DFT results

Calculations on AgGaGeSe4 (I-4) with r2SCAN+rVV10 yield an isochoric specific heat at 298 K of 0.292 J/(g K).
Calculations on Sr3AlHO4 (#140) with r2SCAN meta-GGA yield an isochoric specific heat at 298 K of 0.477 J/(g K).
Calculations on ScIn3S6 (#146) with r2SCAN meta-GGA yield an isochoric specific heat at 298 K of 0.394 J/(g K).
Calculations on KYO2 (#166) with r2SCAN meta-GGA yield an isochoric specific heat at 298 K of 0.535 J/(g K).
Calculations on CdMn2O4 (#141) with r2SCAN+U yield an isochoric specific heat at 298 K of 0.473 J/(g K).
With r2SCAN meta-GGA, we obtain for RbNF6 (#148) an isochoric specific heat at 298 K of 0.739 J/(g K).
With r2SCAN meta-GGA, we obtain for Cs2Li2TiO4 (P-1) an isochoric specific heat at 298 K of 0.456 J/(g K).
Calculations on CuAlGeS4 (#82) with r2SCAN meta-GGA yield an isochoric specific heat at 298 K of 0.522 J/(g K).
With r2SCAN+rVV10, we obtain for Sr2ScGaSe5 (Cmc21) an isochoric specific heat at 298 K of 0.313 J/(g K).
Calculations on Nb4SiSe8 (#160) with r2SCAN meta-GGA yield an isochoric specific heat at 298 K of 0.291 J/(g K).
With r2SCAN meta-GGA, we obtain for CsSc(SeO3)2 (Pnma) an isochoric specific heat at 298 K of 0.450 J/(g K).
With r2SCAN meta-GGA, we obtain for BaZr2O5 (C2/m) an isochoric specific heat at 298 K of 0.401 J/(g K).
With r2SCAN+rVV10, we obtain for K2MgZn2Se4 (#12) an isochoric specific heat at 298 K of 0.392 J/(g K).
With r2SCAN+rVV10, we obtain for BaAl2Te4 (#125) an isochoric specific heat at 298 K of 0.235 J/(g K).
With r2SCAN meta-GGA, we obtain for Zn2Al2S5 (#4) an isochoric specific heat at 298 K of 0.562 J/(g K).
Calculations on MgHfN2 (#141) with r2SCAN meta-GGA yield an isochoric specific heat at 298 K of 0.327 J/(g K).